Simulation summary

At the HSE level, substitutional Sn on the Zr site (Sn$_\text{Zr}$) in monoclinic ZrO$_{2}$ (space group No. 14) (charge -1, spin 1/2, about C1 symmetry, nucleus: Zr with 7 O at 2.07 to 2.27 Å, 3.52 Å from the atom with the most spin) (remark: this charge is never the stable one) shows a ⁹¹Zr quadrupole coupling constant C$_{Q}$ of -20.9 MHz, an EFG asymmetry parameter η of 0.54, a net unpaired spin inside the atomic Voronoi polyhedron of 0.013 electrons, an integrated s spin density inside the atomic PAW sphere of 0.001 electrons and a d-projected spin magnetization within the atom's PAW sphere of 0.010 electrons.